DFT results

r²SCAN predicts that ZnRh4Ni4 in #139 has a color coordinate L* of 86, a CIELAB a* of 3, a CIELAB b* of 3 and a C* (CIELAB color) of 4. HSE predicts that CaBaGe in #62 has a calculated minimum direct band gap of 0.67 eV and a calculated band gap including spin-orbit coupling of 0.67 eV. HSE gives Sn2CeCsBr8 in #2 a maximum magnitude of the atomic-sphere moment μ(Ce) of 0.99 μ_B. r²SCAN gives Ir3RhSi4 in #6 a magnetic moment per atom of 0.01 μ_B/atom.